Computed values

At the r2SCAN+rVV10 level, a surface Mo atom (bonded to 10 Mo, and to O of the adsorbate; 0.1 Å above the adsorbate-free surface's top heavy atom; one of 2 alike) beside intact adsorbed butanal on bare Mo(110) (coverage 0.89 per nm²) shows a minimum Mo–Mo bond length of 2.68 angstrom, a length of the longest molybdenum–molybdenum bond of 3.19 angstrom and a substrate–adsorbate bond distance d(Mo–O) of 2.25 angstrom.